First-principles data

Crystal; Theory; Smallest bond length between Al of the adsorbate and Cu of the surface [Å]; Shortest aluminum-aluminum bond from adsorbate to surface [Å]; Smallest bond length between Cl of the adsorbate and Al of the surface [Å]; Longest intra-adsorbate Al-C bond length [Å]; d_C–C of the adsorbed species [Å]; d(Al–Cl) in the adsorbate [Å]
Al(C2H5)2Cl on Al/Cu-terminated θ-CuAl2(101); rev-vdW-DF2; 2.49; 3.06; 2.27; 1.99; 1.53; 2.49